Crystal & Space group & System & Theory & Remark & Formation enthalpy [eV] \\
\hline
MgCdZn₂Te₄ & I4̄, #82 & neutral vacancy on the Mg sublattice (V_Mg), 40-atom host supercell, chemical potentials taken from the elemental phases & r2SCAN+rVV10 & doubtful & 3.75 \\
Pt₂CuAl & Pmmm, #47 & neutral vacancy on the Al sublattice (V_Al), 32-atom host supercell, chemical potentials taken from the elemental phases & r2SCAN & doubtful & 3.17 \\
TaNb₇P₈ & Amm2, #38 & neutral vacancy on the Nb sublattice (V_Nb) (site 4 of 5), 32-atom host supercell, chemical potentials taken from the elemental phases & r2SCAN & - & 4.69 \\
Zr₈CN₇ & P4/mmm, #123 & neutral vacancy on the N sublattice (V_N) (site 4 of 4), 32-atom host supercell, chemical potentials taken from the elemental phases & PBEsol & - & 3.36 \\
InGa₄AlP₆ & Pmm2, #25 & neutral vacancy on the P sublattice (V_P) (site 1 of 6), 24-atom host supercell, chemical potentials taken from the elemental phases & PET-OMAD-S (machine-learned potential) & - & 2.84 \\
Mg₃TiTa₃N₈ & R3̄m, #166 & neutral vacancy on the N sublattice (V_N) (6-fold site), 30-atom host supercell, chemical potentials taken from the elemental phases & r2SCAN & - & 3.93 \\
YZn6Ga2 & P4/mmm & neutral Y vacancy, 36-atom cell, from the pure elements & r2SCAN & doubtful & 3.26 \\
In₂GaAl₃N₆ & Pm, #6 & neutral N self-interstitial (Nᵢ), 24-atom host supercell, chemical potentials taken from the elemental phases & PBEsol+D3 & doubtful: it includes the strain energy of another functional's geometry & 3.13 \\
FePd₈ & I4/mmm, #139 & neutral vacancy on the Pd sublattice (V_Pd) (next to 1 Fe and 11 Pd), Fe-rich limit, 27-atom supercell & PBEsol & - & 1.63 \\
La₂RhBi₄ & P4̄m2, #115 & neutral vacancy on the Bi sublattice (V_Bi) (site 3 of 3), 28-atom host supercell, chemical potentials taken from the elemental phases & PET-OMAD-S (machine-learned potential) & - & 1.66 \\
Cs₂ThBr₅I & I4mm, #107 & neutral vacancy on the Br sublattice (V_Br) (3-fold site), 36-atom host supercell, chemical potentials taken from the elemental phases & LDA & doubtful: it includes the strain energy of another functional's geometry & 4.09 \\
MgYGaS₄ & Imma, #74 & neutral vacancy on the S sublattice (V_S) (next to 1 Ga, 1 Mg and 2 Y), 28-atom host supercell, chemical potentials taken from the elemental phases & LDA & doubtful: it includes the strain energy of another functional's geometry & 3.22 \\